According to PET-MAD-S 1.6 (machine-learned potential), Ag2Li4BiSb [#123] (1:1 superlattice) has a shear modulus (Hill average) of 17.06 GPa, a Young's modulus (Hill average) of 44.53 GPa, a Poisson's ratio (Hill average) of 0.305, a longitudinal speed of sound in a polycrystal of 3.062 km/s, a transverse speed of sound in a polycrystal of 1.622 km/s and an elastic Debye temperature of 204.5 K.